Simulation summary

NH3 on CH3/Ru(0001) at a precoverage of 6.9 CH3/nm² (A = 1.02 nm²) was studied in rev-vdW-DF2 (remark: this method missed its lab check on clean surfaces), where its adsorption energy, with more negative values meaning stronger binding equals -0.80 eV and its change in adsorption energy relative to the clean surface (positive = weaker binding) equals 0.38 eV.
Within rev-vdW-DF2, the band of the antisymmetric C-H stretch of CH3 bonded to Al and Mo (one mode per cell) at the reacting site after the step AlMe3 → AlMe2* + Me* on clean Mo(110) (simulation cell of 1.1 nm²) (remark: such values missed their lab check in r2SCAN+rVV10; the product may have lower forms) is found to have an ω_harm of 2998 cm^-1.
Within HSE, a Ga dangling bond (backed by three As) with added F near the interface of HfO2 on GaAs(110) (0.9 Å into the GaAs from interface 1, the upper (110) face of GaAs against HfO2) (remark: one site in one model; the passivant also bonds to other atoms) is found to have a spin-only total magnetic moment of the supercell, charge state 0 of 0.00 μ_B, a shortest bond length of the F atom, to Ga, charge state 0 of 1.964 angstrom and a Q(F) from IAO analysis, charge state 0 of -0.48 e.
Within HSE, the silicon–zirconium complex (Si_Al–Zr_Al) in wurtzite AlN (charge +1, spin 1/2, about C1 symmetry, nucleus: N with 3 Al at 1.86 to 1.88 Å and 1 Zr at 2.20 Å, 2.2 Å from the atom with the most spin) is found to have an atomic p spin population ρ_p (PAW sphere) of 0.006 electrons.
An O atom (bonded to 4 In; 2.82 Å from the defect) at an O vacancy (charge 0; the missing O was bonded to 2 In and 1 Ga; nearest metals In at 1.6 Å, Ga at 1.6 Å, In at 2.3 Å, In at 3.2 Å and Ga at 3.5 Å) in amorphous In-Ga-O with In:Ga = 3:1 was studied in r²SCAN (remark: not checked against measurements; a learned potential made the glass; with the core hole its sign may differ), where its O 1s BE shift (initial state only) vs. mean O BE of the defect-free film equals 0.62 eV and its change in the atom's initial-state O 1s binding energy on introducing the defect equals -0.02 eV.
Within transition-state theory on r2SCAN+rVV10, an individual Ni adatom at the Cu(111) B-step with triangular microfacets (remark: this method missed its lab check on barriers; the prefactor is assumed, and may be tenfold off) is found to have a Γ_ex per path for step descent at 25 °C of 6.3e+09 s⁻¹, a Γ_ex per path for step descent at 100 °C of 2e+10 s⁻¹ and a Γ_ex per path for step descent at 250 °C of 7.7e+10 s⁻¹.
polar orthorhombic (Pca21) Hf0.5Zr0.5O2 with Ga on 12.5% of the cation sites and compensating vacancies on 3.12% of the O sites (clamped to the polar phase's (001) plane at -2% biaxial strain, in its own lowest orientation, one quasi-random Hf14Zr14Ga4O62 cell) was studied in r2SCAN+rVV10, where its volume per cation site equals 33.32 Å3 and its σ_∥ (mean in-plane stress, tensile positive) equals -0.3 GPa.
Within HSE, an O vacancy near the interface of orthorhombic Hf0.5Zr0.5O2(100) on amorphous Al2O3 (4.2 Å into the amorphous Al2O3 from interface 1, at a site bonded to 3 Al, Fermi level at the VBM of orthorhombic Hf0.5Zr0.5O2, against O2 molecules) (remark: one site in one model; not checked against measurements) is found to have a formation energy for a defect charge of +1 of 2.94 eV and a formation energy for a defect charge of 0 of 6.55 eV.
A substitutional osmium impurity at the titanium site in tetragonal TiSrO3 (I4/mcm, #140) (charge +2, spin 1, about C1 symmetry, nucleus: Ti with 6 O at 1.88 to 2.01 Å, 3.94 Å from the atom with the most spin) was studied in PBEsol on HSE06 geometries (remark: some of the distortion may be the host's own), where its Voronoi atomic spin population ρ equals 0.026 electrons.
the aqueous conversion of [Co(C2H8N2)3]²⁺ (octahedral, quartet, ligand bound by 6 amine N) to [Co(C2H8N2)3]²⁺ (octahedral, doublet, ligand bound by 6 amine N) (ligand, in any protonation state: ethylenediamine) was studied in ωB97M-V/SMD//B3LYP-D4 with 12 explicit outer waters and a learned potential's vibrations (remark: not checked against measurements; unsure by about 10 kJ/mol), where its standard Gibbs energy difference (products − reactants) at 25 °C equals 11.0 kJ mol⁻¹.
La on Al's site near the interface of amorphous Al2O3 on amorphous InGa3Zn2O8 (0.4 Å into the amorphous InGa3Zn2O8 from interface 1, at a site bonded to 5 O) was studied in TASK (remark: one site in one model; one charge is only metastable; the glass itself may hold the carrier; not converged with the cell's size), where its defect level (+1/0) above E_V of a-InGa3Zn2O8 equals -0.22 eV.
Within r2SCAN ΔSCF on r2SCAN+rVV10 geometries, a surface In atom (bonded to 5 O, and to Cl of the adsorbate; 1.0 Å below the adsorbate-free surface's top heavy atom; one of 2 alike) beside reacted TaCl5 (split into Cl4Ta (on In and O) and Cl (on In)) on bare bixbyite In2O3(111) (coverage 0.56 per nm²) (remark: its lab check passed, but had no case like this; its calibration, in a metal, may not carry over; other products may be lower) is found to have an In 3d5/2 binding energy (referenced to the vacuum level of the adsorbate-free surface, calibrated to one measured line) of 449.47 eV.
Within r²SCAN, an extra P atom in amorphous Ti35Al15N50 (relaxed from the largest voids, mean over sites) (remark: not checked against measurements; a learned potential made the glass) is found to have an E_sol vs. bulk P of -0.06 eV.
The antimony–antimony complex (Sb_Si–Sb_Si) in c-Si (total spin moment of 0 μB in the +2 charge state and 1 μB in the +1 charge state) was studied in HSE (remark: the pair isn't bound at some charges; depends on the cell's size; such energies were too low in their lab check), where its vertical photoluminescence energy for electron capture at charge +2 equals 0.23 eV, its vertical photoionisation energy for electron release from charge state +1 equals 0.26 eV, its vertical emission energy for recombination of a valence band hole with the defect in charge state +1 equals 0.88 eV and its vertical excitation energy from the VBM to the defect level, initial charge state +2 equals 0.90 eV.
Within PBEsol on HSE06 geometries, the lanthanum–vacancy complex (La_Zr–Vac_O) in ordered Hf0.5Zr0.5O2 (Pc, #7) (polar orthorhombic phase, Hf and Zr in alternate (001) planes, charge 0, spin 1/2, on the O site with 1 Hf and 2 Zr at a mean 2.11 Å, about C1 symmetry, nucleus: Zr with 6 O at 2.02 to 2.24 Å, 3.58 Å from the atom with the most spin) is found to have a C_Q(⁹¹Zr) of -30.6 MHz and a Voronoi atomic spin population ρ of 0.189 electrons.
A substitutional niobium impurity at the indium site in zinc-blende InP (F-43m, #216) (total spin moment of 0 μB in the +2 charge state and 1 μB in the +1 charge state) was studied in HSE (remark: such barriers missed their lab check, and real ones can be far lower), where its Marcus activation energy for electron capture by the defect in charge state +2 equals 1.30 eV, its ΔE_b for hole capture, q = +1 (classical, from potential energy curves along the configuration coordinate) equals 0.01 eV and its Marcus hole-capture barrier, q = +1 equals 0.01 eV.
An O atom (bonded to 3 Ga; 3.68 Å from the defect) at interstitial H (charge +1; as a hydroxyl; nearest metals Ga at 2.3 Å, In at 2.6 Å, Ga at 2.8 Å, Ga at 2.8 Å and Ga at 2.9 Å) in amorphous 1:2:1 indium-gallium-zinc oxide was studied in HSE06 on r2SCAN geometries (remark: such values missed their lab check; a learned potential made the glass), where its ¹⁷O C_Q equals 6.62 MHz.
H loss from SiHCl3* to form SiCl3* and H* on the Si-terminated (111) facet of C54-type TiSi2 already bearing 10.3 Cl adatoms per nm² (A = 1.36 nm²) was studied in r2SCAN+rVV10//rev-vdW-DF2 (remark: the same calculation in rev-vdW-DF2 missed its lab check on clean surfaces' barriers; the layer has a lower arrangement that the search missed; the barrier may be too high, as the path starts above the reactants' lowest state; the surface itself rearranges; counts from the reactant's rearranged layer; the top may be too high, as its layer is in a higher form than the reactant's; may include a further rebuilding of the surface; a lower path, on which other bonds change too, may exist; the clean surface's value is doubtful), where its TS energy shift, covered minus clean surface, gas-referenced equals 1.94 eV.
Within ωB97X-D3(BJ), the gas-phase formation of Ru(CH3)3Cl and Al(CH3)2Cl from Ru(CH3)2Cl2 and Al(CH3)3 via ligand exchange is found to have a reaction entropy change ΔS at 298 K and a pressure of 1 bar of -19.8 J/(mol K) and a ΔZPE of reaction of 1.2 kJ mol⁻¹.
An O atom (bonded to 1 In, 1 Ga and 2 Zn; 4.00 Å from the defect) at interstitial H (charge -1; as a hydroxyl; nearest metals In at 2.5 Å, In at 2.6 Å, In at 2.6 Å, Ga at 2.7 Å and Zn at 3.0 Å) in amorphous 5:1:3 indium-gallium-zinc oxide was studied in r²SCAN (remark: not checked against measurements; a learned potential made the glass; it may ionize in a larger cell; metals trap two of the electrons, and in HSE06 such forms are almost never as stable as charge +1; without the cell's charged background, about 0.2 eV higher per unit of positive charge; with the core hole its sign may differ), where its O 1s BE shift (initial state only) vs. mean O BE of the defect-free film equals -0.13 eV and its change in the atom's initial-state O 1s binding energy on introducing the defect equals 0.16 eV.
Within rev-vdW-DF2//r2SCAN+rVV10, the reaction O-SiH(NMe2)2* + Me2NNH2 → O-SiH(NMe2)(NHNMe2)* + HNMe2 (co-reactant's ligand exchange; following O-H* + SiH(NMe2)3 → O-SiH(NMe2)2* + HNMe2; the grafted Si is bonded to one O of the surface) on α-cristobalite SiO2(101) slab with 4.9 single Si–OH groups per square nanometer of surface (simulation cell of area 1.63 nm²) (remark: r2SCAN+rVV10 missed its lab check on barriers; a higher saddle may lie on the way) is found to have an activation energy from the adsorbed state of 1.18 eV, a relative energy of the TS (separated reactants = 0) of 0.14 eV and a transition-state energy relative to the adsorbed products of 0.81 eV.
Within RPBE//r2SCAN+rVV10, the etch step (*Ge)2(*GeH)Ge(SH) + H2O(g) + H2O(g) → (*Ge)2Ge(OH)(SH) + *GeH2 + H2O(g) (H2O breaking the Ge-Ge dimer bond, with a second H2O as the proton's relay) on one-SH-one-H-per-dimer Ge(100)-(2×1) with all SH on the same side of the row (starting bond lengths at the Ge site: S 2.26, Ge 2.45, Ge 2.46, Ge 2.50 Å, 1.28 nm² cell) (remark: r2SCAN+rVV10 missed its lab check on barriers) is found to have an activation energy from the adsorbed state of 1.58 eV, a transition-state energy vs. reactants at infinite separation of 1.40 eV, an E_TS − E_products(ads) of 0.67 eV and a maximum energy climb along the path through desorption, from any state to a later one of 1.58 eV.
Vacancy-mediated zinc diffusion in Al3Nb (I4/mmm, #139) (substitutional on the Al site, paired with V_Al) was studied in PBEsol on r2SCAN geometries (remark: not checked against measurements; activation energies built on it missed their lab check), where its migration energy in the (001) plane equals 1.08 eV, its upper bound on the barrier to 3D long-range migration, E_m equals 1.25 eV and its highest transition-state energy among the impurity hops, referenced to the ground-state impurity–vacancy complex equals 1.08 eV.
Within r2SCAN+rVV10, the reaction Zn-O + H2S → Zn-SH + H-O of one molecule with one Zn-O bond in amorphous InGaZnO4 (at one 2.01 Å bond picked as typical, with the attacked Zn bonded to 4 O, and the leaving O to 2 Zn and 2 In at angles of 107°, 118° and 127° to the bond) (remark: a learned potential made the glass; other bonds change too; the molecule falls apart with no barrier) is found to have a change in zero-point energy on reaction (from the free molecule and the empty glass) of 0.18 eV.